Q: What does r2SCAN give for a (110)-oriented surface of Fr₂TlAlF₆ (Fm-3m, #225) (12.9 Å thick film)?
A: The γ_surf is 0.3 J m-2.